Simulation summary

DFT-HSE06 run on monoclinic HfO₂, Ca at the Hf position next to N at the O position, charge 0, spin 1/2, on the O site with 3 Hf at a mean 2.08 Å, about C1 symmetry, nucleus: O with 1 N at 1.37 Å, 2 Hf at 2.15 to 2.16 Å and 1 Ca at 2.37 Å, 1.37 Å from the atom with the most spin finished: net p spin on the atom (in its PAW sphere) = 0.137 electrons
HSE06-D3(BJ) run on hydroxylated (101) face of α-cristobalite SiO₂ with 4.9 OH nm⁻² present as single silanols, band of the O-H stretch of weakly hydrogen-bonded OH bonded to Si (the higher in wavenumber of 2 such; one mode per cell) at the reacting site before the step O-HfBr3* + NH3 → O-HfBr2(NH2)* + HBr (earlier: HfBr4 binds at O-H and loses Br as HBr), 1.6 nm² surface cell (remark: such values missed their lab check in r2SCAN+rVV10) finished: harmonic wavenumber = 3861 cm-1